First-principles data

EtOH adsorbed on Si(111), with one Cl on each top Si atom (associative (non-dissociative) adsorption at 0.87 nm⁻²) was studied in r2SCAN+rVV10 (remark: not checked against measurements), where its binding energy to the surface (negative if bound) equals -0.24 eV.